We ran r²SCAN+rVV10 on the reaction La-O + HCl → La-Cl + H-O of one molecule with one La-O bond in non-crystalline LaAlO3 (post-reaction structure, one 2.28 Å bond selected for a low transition state, 6 O on the attacked La, 3 La on the leaving O, angles to that bond at O of 103° and 114°) (remark: a learned potential made the glass; other bonds change too; the molecule falls apart with no barrier; the attacked bond doesn't fully break) and found that its d(La–O) between the attacked and leaving atoms is 2.49 angstrom, its d(La–Cl) between the attacked atom and the Cl from the molecule is 3.07 angstrom, its Cl(molecule)–H(transferred) distance is 2.64 angstrom and its O···H distance (leaving atom to transferred atom) is 0.97 angstrom.